Cs$_2$CrF$_6$ (No. 139) / r2SCAN / pressure coefficient of the highest zone-center phonon frequency: 3.22 cm⁻¹ per GPa / Grüneisen parameter γ of the highest Γ-point mode: 0.10 / pressure derivative of the highest Raman-active phonon frequency: 2.92 cm⁻¹ per GPa / lowest mode Grüneisen parameter among Γ-point phonons above 50 cm⁻¹: 0.09 / bulk modulus under hydrostatic pressure: 18 GPa / maximum phonon frequency ω$_{max}$ at the Gamma point (no NAC): 612 1/cm